Calculated properties

According to r2SCAN+D4, the (001) surface of UB2C in Pmma (4.1 Å film) has a work function of 4.49 eV.

According to HSE06, a (110)-oriented Cs3BP2 surface in C2/c, no. 15 (thickness t = 19.8 Å) has an electron affinity of 0.98 eV.

According to PBEsol, the point defect Ge(Si) (next to 6 Hf, 2 Pd and 1 Si) in Hf3Pd4Si4 in Immm, no. 71 (with 25% germanium) has a density of states within about 0.4 eV of the Fermi level of 0.323 states/eV per atom.

At the PBEsol+U level, the (100) facet of CuNb2O6 (copper(II) niobate) in P-1, no. 2 (thickness t = 14.6 Å) (remark: not the ground state) shows a magnetic moment of 0.11 μB/atom.

At the MS0 level, Rb5SrK2Zn4Ge4 in Cm, no. 8 (pair in the far arrangement) (remark: doubtful) shows a net spin moment of the cell of 0.000 μB.

At the r2SCAN level, a (100) film of EuZnSbF (about 8 Å thick, with As for the outermost Sb) shows an electron affinity of 2.20 eV.

At the HSE06 level, the point defect Se(I) in RaBiO2I in Cmcm, no. 63 (1-in-8 replacement) (remark: doubtful: two programs disagree under PBEsol) shows a largest spin moment on one atom of 0.817 μB.

At the optB88-vdW level, Ir2Si in Pnma, no. 62 shows a density of states within about 0.4 eV of the Fermi level of 0.491 states/eV per atom.

According to PET-OMat-S (machine-learned potential), a freestanding sheet of MnSnSe4 in P2/m, no. 10 (1 ML) (remark: doubtful: it includes the strain energy of another functional's geometry) has a formation energy of -0.39 eV/atom.

According to SevenNet-0 (machine-learned potential), Re substituting for Ta in TaMoN in P4/nmm (1 in 8) has a substitution energy of 3.13 eV.

According to r2SCAN, HfU3N4 in Pm-3m, no. 221 (remark: doubtful) has a transverse speed of sound in a polycrystal of 2.030 km/s and an elastic Debye temperature of 284.9 K.

At the r2SCAN level, the (110) surface of Sc5CoAg4 in P4/mmm (9.2 Å film) shows a density of states within about 0.2 eV of the Fermi level of 0.846 states/eV per atom, a spin polarisation near the Fermi level of -3.40 % and a largest spin moment on one atom of 1.426 μB.